Calculated properties

Compound & Space group & System & Theory & Remark & Magnetic moment [Bohr magnetons per atom] & experiment \\
\hline
CrIr3 & Pm-3m & +1.5% biaxial strain in the (110) plane & LAK & - & 0.33 & - \\
LiMn3S4F2 & P-3m1 & - & MS-B86bl & - & 1.20 & - \\
tetragonal AuNi$_{2}$Pt$_{3}$ & P4/mmm & pressure: 2.5 GPa & r2SCAN meta-GGA & - & 0.48 & - \\
orthorhombic Cr$_{2}$MgO$_{5}$ & Cmcm & - & TM & - & 0.50 & - \\
orthorhombic Ni$_{2}$O$_{4}$Pd & Cmmm & - & DFT (PBEsol) & not the ground state & 0.45 & - \\
tetragonal NiPt$_{5}$Ti & P4/mmm & - & optB86b-vdW+SOC & - & 0.04 & - \\
TiMo2CN2 & P3m1 & - & AM05 & - & 0.00 & - \\
monoclinic Co$_{6}$Ni$_{2}$PtTi$_{3}$ & C2/m & - & r2SCAN meta-GGA & doubtful & 0.46 & - \\
anhydrous copper nitroprusside (C$_{5}$CuFeN$_{6}$O) & - & -2.4% equibiaxial strain in (001) & r²SCAN+rVV10 & - & 0.07 & - \\
Sr2ScRuO6 & Fm-3m & on the lattice of Ba2ScRuO6 & rSCAN & - & 0.30 & - \\
tetragonal FeNiPt$_{2}$ & P4/mmm & +1% equibiaxial strain in (001) & HSE06 hybrid DFT & - & 1.43 & - \\
YMnSi & P4/nmm & - & rSCAN & - & 0.66 & - \\
monoclinic Cr$_{2}$S$_{6}$Ta & C2/m & - & rVV10 & - & 0.55 & - \\
V2SSeTe2 & R3m & on the lattice of Zr2SSeTe2 & DFT-LDA & - & 0.34 & - \\
rhombohedral DyNaS$_{2}$ & R$\bar{3}$m & +1% equibiaxial strain in (11$\bar{2}$0) & MS1 & - & 1.25 & - \\
hexagonal Gd$_{2}$In & P6$_{3}$/mmc & - & r2SCAN meta-GGA & - & 5.10 & - \\
Rh2Co3Ni & C2/m & +1% uniaxial strain along [001] & TM & - & 1.25 & - \\
tetragonal FeHgPt$_{2}$ & P4/mmm & in the FePt$_{2}$Zn lattice & PBEsol+SOC & - & 0.84 & - \\
Lu2MnCo2 & Immm & - & DFT-LDA & - & 0.43 & - \\
L12 Mn3Ge & Pm-3m & -2% biaxial strain in the (001) plane & mBEEF & - & 1.77 & unstrained Mn3Ge (D0_22, I4/mmm): saturation moment per atom 0.23 μB (298 K, composition Mn3.4Ge) \\
tetragonal AlCo$_{2}$Ni & P4/mmm & -3% strain along the [110] axis, no transverse cell relaxation & HSE06 hybrid DFT & - & 0.84 & - \\
orthorhombic O$_{8}$Sn$_{2}$TiV & Immm & - & r²SCAN+D3(BJ)-ATM & - & 0.08 & - \\
rhombohedral nickelous oxide & R$\bar{3}$m & -3% [1$\bar{1}$00] uniaxial strain & r²SCANh & - & 0.00 & - \\
cubic Hf$_{2}$VW & Fm$\bar{3}$m & - & HSE06 hybrid DFT & - & 0.60 & - \\
tetragonal CoLaP & I4$_{1}$md & in the LaRhP lattice & PBEsol+SOC & - & 0.14 & - \\
orthorhombic Co$_{2}$MnSn$_{3}$ & Cmmm & +2% equibiaxial strain in (100) & DFT-LDA & - & 0.53 & - \\
tetragonal Fe$_{3}$N$_{2}$ & I4/mmm & -0.75% [100] uniaxial strain & BEEF-vdW & not the ground state & 0.00 & - \\
cubic Co$_{3}$Mn$_{4}$Ni & Im$\bar{3}$m & - & HSE06 hybrid DFT & - & 2.53 & - \\
cubic AlCoMn$_{2}$ & F$\bar{4}$3m & +3% [110]/[001] shear strain & r2SCAN meta-GGA & doubtful: the run may have ended in a false, metastable or unconverged electronic or spin state & 2.00 & unstrained AlCoMn2 (inverse Heusler, F-43m): saturation moment per atom 0.487 μB (arc-melted) \\
trigonal Re$_{2}$S$_{7}$SeTa$_{2}$ & P3m1 & - & r2SCAN meta-GGA & - & 0.19 & - \\
orthorhombic Co$_{2}$InY$_{2}$ & Immm & - & DFT (PBEsol) & - & 0.08 & - \\
orthorhombic CrMoPt$_{8}$V$_{2}$ & Fmmm & - & DFT (PBEsol) & not the ground state & 0.10 & - \\